Calculated properties

Formula  Symmetry  System  Functional  Remark  Result
AsB4N3  Cm, No. 8  same cell size and shape as B4N3P  DFT-r2SCAN  -  average nearest-neighbor distance 1.611 Å; mean bond length between the As site and its 4 nearest neighbours 1.883 Å
FeLi3N2  Ibam, No. 72  under +5.4% shear between [001] and [100]  DFT-PBE  -  average nearest-neighbor distance 1.980 Å; shortest center-to-vertex distance in the N coordination polyhedron 1.894 Å; maximum first-shell N–neighbour separation r_max 2.216 Å
ordered Rb0.5Na0.5F  R-3m, No. 166  same cell size and shape as CsNaF2  DFT-PBE  -  average nearest-neighbor distance 2.657 Å; mean bond length between the Rb site and its 6 nearest neighbours 2.866 Å
CoF7Li4  F-43m, No. 216  under biaxial strain of +0.75% in the (001) plane  DFT-PBE  doubtful: the cells may differ in a second way, such as a distortion that only some of them made, so their differences needn't come from the stated change  average nearest-neighbor distance 1.857 Å; shortest center-to-vertex distance in the Li coordination polyhedron 1.789 Å; maximum first-shell Li–neighbour separation r_max 1.910 Å; strain perpendicular to the (001) plane -1.083 %
S2V  R3m, No. 160  same cell size and shape as NbS2  PBE+D3(BJ)  -  average nearest-neighbor distance 2.392 Å; mean bond length between the V site and its 6 nearest neighbours 2.393 Å
AgCr2CuO4  C2/m, No. 12  under +6.75% shear between [100] and [010]  DFT-PBEsol  -  average nearest-neighbor distance 1.941 Å; shortest center-to-vertex distance in the O coordination polyhedron 1.892 Å; maximum first-shell O–neighbour separation r_max 2.035 Å
HfMoN2  P-6m2, No. 187  under +1.5% shear between [11-20] and [1-100]  DFT-PBEsol  -  average nearest-neighbor distance 2.079 Å; shortest center-to-vertex distance in the Hf coordination polyhedron 2.081 Å; maximum first-shell Hf–neighbour separation r_max 2.191 Å
W2Se3S  -  sheet, +4.8% biaxial strain in its plane  DFT-PBE  -  average nearest-neighbor distance 2.518 Å; out-of-plane distance between the outermost atoms 3.308 Å; shortest center-to-vertex distance in the W coordination polyhedron 2.450 Å; maximum first-shell W–neighbour separation r_max 2.598 Å
MoSSe  -  sheet, uniaxial strain ε_xx = +2.4%, x ∥ shortest lattice vector  DFT-PBE  -  average nearest-neighbor distance 2.452 Å; out-of-plane distance between the outermost atoms 3.213 Å; shortest center-to-vertex distance in the Mo coordination polyhedron 2.414 Å; maximum first-shell Mo–neighbour separation r_max 2.547 Å; in-plane lateral strain -0.589 %
RhZr2  I4/mcm, No. 140  (001) plane strained biaxially by -2.25%, remaining dimensions unchanged  DFT-r2SCAN  -  average nearest-neighbor distance 2.759 Å; shortest center-to-vertex distance in the Rh coordination polyhedron 2.759 Å; maximum first-shell Rh–neighbour separation r_max 2.826 Å
P2W  Cmc2_1, No. 36  (100) plane strained biaxially by +1%, remaining dimensions unchanged  DFT-PBE  -  average nearest-neighbor distance 2.292 Å; shortest center-to-vertex distance in the P coordination polyhedron 2.185 Å; maximum first-shell P–neighbour separation r_max 2.185 Å
HfZrCl8  P2  +2.25% shear strain between [100] and [010]  PBE+D3(BJ)  -  average nearest-neighbor distance 2.388 Å; shortest center-to-vertex distance in the Zr coordination polyhedron 2.320 Å; maximum first-shell Zr–neighbour separation r_max 2.682 Å
Cu7InO4  C2/m, No. 12  uniaxial ε_[001] = +1%, ε_⊥ = 0  DFT-PBE  -  average nearest-neighbor distance 1.915 Å; shortest center-to-vertex distance in the In coordination polyhedron 2.572 Å; maximum first-shell In–neighbour separation r_max 2.572 Å
ordered Ta0.5Nb0.5  Cmmm, No. 65  same cell size and shape as TaMo  DFT-PBEsol  -  average nearest-neighbor distance 2.732 Å; mean bond length between the Nb site and its 8 nearest neighbours 2.770 Å
TiOSe  F-43m  on the lattice of ZrOSe  DFT-PBEsol  -  average nearest-neighbor distance 2.567 Å; mean bond length between the Ti site and its 8 nearest neighbours 2.567 Å
IrMn  C2/m, No. 12  (001) plane strained biaxially by +1.5%, remaining dimensions unchanged  DFT-PBEsol  -  average nearest-neighbor distance 2.617 Å; shortest center-to-vertex distance in the Ir coordination polyhedron 2.617 Å; maximum first-shell Ir–neighbour separation r_max 2.723 Å
KIn2CAs  P4mm  on the lattice of KIn2CP  DFT-r2SCAN  -  average nearest-neighbor distance 2.507 Å; mean bond length between the As site and its 4 nearest neighbours 2.778 Å
ordered W0.5Mo0.5  Cmmm, No. 65  (100) plane strained biaxially by +2.4%, remaining dimensions unchanged  DFT-PBEsol  -  average nearest-neighbor distance 2.766 Å; shortest center-to-vertex distance in the Mo coordination polyhedron 2.766 Å; maximum first-shell Mo–neighbour separation r_max 2.767 Å
AlGaO3  Cm, No. 8  (100) plane strained biaxially by +1.5%, remaining dimensions unchanged  DFT-PBEsol  -  average nearest-neighbor distance 1.842 Å; shortest center-to-vertex distance in the O coordination polyhedron 1.794 Å; maximum first-shell O–neighbour separation r_max 2.080 Å
Hf3Ta2WN6  P-6  +3.6% uniaxial strain along [1-100], other dimensions held  DFT-PBE  -  average nearest-neighbor distance 2.158 Å; shortest center-to-vertex distance in the Ta coordination polyhedron 2.192 Å; maximum first-shell Ta–neighbour separation r_max 2.226 Å
SSn  -  sheet, biaxial strain ε_∥ = +1.5%  DFT (LDA)  -  average nearest-neighbor distance 2.539 Å; out-of-plane distance between the outermost atoms 2.796 Å; shortest center-to-vertex distance in the S coordination polyhedron 2.539 Å; maximum first-shell S–neighbour separation r_max 2.750 Å
ScZr3  Pm-3m, No. 221  same cell size and shape as CeZr3  DFT-PBE  -  average nearest-neighbor distance 3.256 Å; mean bond length between the Sc site and its 12 nearest neighbours 3.256 Å
Bi2O8Sr3  R-3m, No. 166  same cell size and shape as Sr3V2O8  DFT-PBEsol  -  average nearest-neighbor distance 2.019 Å; mean bond length between the Bi site and its 4 nearest neighbours 1.935 Å
AsGa3In4P6  Cm, No. 8  under +2.25% shear between [010] and [100]  DFT-r2SCAN  -  average nearest-neighbor distance 2.434 Å; shortest center-to-vertex distance in the As coordination polyhedron 2.455 Å; maximum first-shell As–neighbour separation r_max 2.633 Å
CrN2Ti  P4/mmm, No. 123  same cell size and shape as CrZrN2  DFT-PBEsol  -  average nearest-neighbor distance 2.177 Å; mean bond length between the Ti site and its 6 nearest neighbours 2.193 Å
elpasolite BiCs2F6Na  -  same cell size and shape as Cs2NaYF6  DFT-PBE  -  average nearest-neighbor distance 2.476 Å; mean bond length between the Bi site and its 6 nearest neighbours 2.278 Å
hexagonal close-packed Zn  -  uniaxial ε_[0001] = +2%, ε_⊥ = 0  DFT-PBE  -  average nearest-neighbor distance 2.632 Å; shortest center-to-vertex distance in the Zn coordination polyhedron 2.632 Å; maximum first-shell Zn–neighbour separation r_max 3.020 Å
ScInO3  R32  +1.6% uniaxial strain along [11-20], other dimensions held  DFT-PBEsol  -  average nearest-neighbor distance 2.105 Å; shortest center-to-vertex distance in the O coordination polyhedron 2.076 Å; maximum first-shell O–neighbour separation r_max 2.291 Å
NbSi4W  Amm2, No. 38  (010) plane strained biaxially by +2.25%, remaining dimensions unchanged  DFT-PBE  -  average nearest-neighbor distance 2.662 Å; shortest center-to-vertex distance in the Nb coordination polyhedron 2.726 Å; maximum first-shell Nb–neighbour separation r_max 2.807 Å
AsBaFe2P  I4mm, No. 107  (110) plane strained biaxially by +3%, remaining dimensions unchanged  DFT-PBEsol  -  average nearest-neighbor distance 2.455 Å; shortest center-to-vertex distance in the Ba coordination polyhedron 3.368 Å; maximum first-shell Ba–neighbour separation r_max 4.317 Å
ordered Ga0.25Al0.75P0.75As0.25  Pmm2, No. 25  same cell size and shape as InAl3P3As  DFT-PBE  -  average nearest-neighbor distance 2.446 Å; mean bond length between the Ga site and its 4 nearest neighbours 2.447 Å
rutile ZnF2  P42/mnm  +0.75% shear strain between [001] and [100]  DFT-PBE  -  average nearest-neighbor distance 2.066 Å; shortest center-to-vertex distance in the F coordination polyhedron 2.066 Å; maximum first-shell F–neighbour separation r_max 2.074 Å